First-principles data

## BCoMgO4 [Pnma]
r²SCAN+U shifted to the HSE06 gap results
n (E ∥ a, λ = 589 nm): 1.91
index of refraction for b-polarized light (589 nm): 2.05
refractive index along the c axis at 589 nm: 2.07

## Na2NiO2Rb [I4/mmm]
r²SCAN shifted to the HSE06 gap results
E_onset (direct absorption, α = 1/μm): 3.02 eV
calculated absorption onset relative to the band gap: 0.00 eV
E_onset (direct absorption, α = 10/μm): 3.11 eV
α_dir(589 nm): 0.00 per μm
ideal solar cell efficiency for a 0.5 μm thick absorber with direct absorption only: 2.2 %